DFT results

compound & system & method & remark & bond dissociation energy at 0 K [eV] \\
\hline
gas-phase dissociation SnCl4(thf) → SnCl3(thf) + Cl & thf: tetrahydrofuran & r2SCAN-D4//ωB97X-D3(BJ) & not checked against measurements & 3.36 \\
the gas-phase dissociation Cu(C2H4) → Cu + C2H4 & - & ωB97M-V//ωB97X-D3(BJ) & not checked against measurements & 0.22 \\
gas-phase dissociation YCp → Y + Cp & - & PBE0-D3(BJ)//ωB97X-D3(BJ) & not checked against measurements; a ground state's spin is unsure; an atom's spin-orbit lowering may be too small & 3.97 \\
gas-phase dissociation ScH(NHMe)2 → Sc(NHMe)2 + H & - & B2GP-PLYP-D3(BJ)//ωB97X-D3(BJ) & not checked against measurements & 3.10 \\
the gas-phase dissociation IrOBr3 → IrBr3 + O & - & PBE0-D3(BJ)//ωB97X-D3(BJ) & not checked against measurements & 3.90 \\
reaction PO(OH)$_2$(g) → PO(OH)(g) + OH(g) & - & PBE0-D3(BJ)//ωB97X-D3(BJ) & not checked against measurements & 2.49 \\
vapor-phase elimination of atomic Cl from YCl$_2$I to give YClI & - & B2GP-PLYP-D3(BJ)//ωB97X-D3(BJ) & not checked against measurements & 5.21 \\
the gas-phase dissociation SeOBr2 → SeOBr + Br & - & CCSD(T)//ωB97X-D3(BJ) & not checked against measurements & 1.66 \\
gas-phase dissociation MoCl2(PMe3)2 → MoCl2(PMe3) + PMe3 & - & PBE0-D3(BJ)//ωB97X-D3(BJ) & not checked against measurements; a ground state's spin is unsure & 1.57 \\
reaction TiF$_3$(NH$_2$)(g) → TiF$_3$(g) + NH$_2$(g) & - & ωB97M-V//ωB97X-D3(BJ) & not checked against measurements & 3.42 \\
vapor-phase elimination of atomic H from CH$_2$ClCH$_2$Cl to give CH$_2$ClCHCl & parent molecule: 1,2-dichloroethane & CCSD(T)//ωB97X-D3(BJ) & not checked against measurements & 4.14 \\
the gas-phase dissociation SnMeEt → SnEt + CH3 & - & r2SCAN-D4//ωB97X-D3(BJ) & not checked against measurements & 2.17 \\
reaction TaF$_5$(AsH$_3$)(g) → TaF$_5$(g) + AsH$_3$(g) & - & PBE0-D3(BJ)//ωB97X-D3(BJ) & not checked against measurements & 0.44 \\
vapor-phase elimination of atomic O from SbO$_2$Br to give SbOBr & - & CCSD(T)//ωB97X-D3(BJ) & not checked against measurements & 2.34 \\
vapor-phase elimination of atomic H from InH$_2$(NiPr$_2$) to give InH(NiPr$_2$) & - & ωB97M-V//ωB97X-D3(BJ) & not checked against measurements & 3.07 \\
gas-phase dissociation AlMe(Me-amd) → Al(Me-amd) + CH3 & Me-amd: N,N'-dimethylacetamidinato & CCSD(T)//ωB97X-D3(BJ) & not checked against measurements & 2.00 \\